Calculated properties

MS-PBEl gives an ultrathin sheet of InBiS (space group C2/m, monoclinic) (3-layer slab) an ionization potential (IP) of 4.67 eV.
PBEsol+U predicts that a (112̄0) slab of SrMnF₆ (space group R3̄m, rhombohedral) (7.1 Å slab) has an ionization potential (IP) of 8.99 eV.
HISS predicts that Te substituting for Se (TeSe) in a sheet of Mg₂SeI₂ (1-in-9 replacement) has an ionization potential (IP) of 7.09 eV.
HSE06 predicts that the (100) surface of TlSbF6 (space group C2/m) (7.6 Å film) has an ionization potential (IP) of 9.50 eV.
LAK predicts that a (110) slab of Li₂CaI₄ (space group C2/m, monoclinic) (8.6 Å slab) has an ionization potential (IP) of 6.74 eV.
PBEsol predicts that the (001) surface of MnSe2O5 (space group C2/c) (7.6 Å film) has an ionization potential (IP) of 4.41 eV.
PBEsol gives a (112̄0) slab of Rb₂LiAlF₆ (space group P3̄m1, trigonal) (8.8 Å slab) an ionization potential (IP) of 7.27 eV.
LDA gives a (100) slab of Ga₄AlSb₅ (space group I4̄m2, tetragonal) (4.3 Å slab) an ionization potential (IP) of 5.05 eV.
r²SCAN+D3(BJ) gives an ultrathin sheet of InRhF₆ (space group C2/m, monoclinic) (2-layer slab) an ionization potential (IP) of 7.69 eV.
r²SCAN predicts that a (100) slab of Lu₂TlF₇ (space group Cmmm, orthorhombic) (6.9 Å slab) has an ionization potential (IP) of 8.12 eV.
HSE06 predicts that a (010) slab of Pb₅CdS₆ (space group C2/m, monoclinic) (18.5 Å slab) has an ionization potential (IP) of 4.78 eV.
LDA predicts that a sheet of TiSn2S6 (space group R-3) (2 layers) (remark: doubtful: the cells may differ in a second way, such as a distortion that only some of them made, so their differences needn't come from the stated change) has an ionization potential (IP) of 6.82 eV.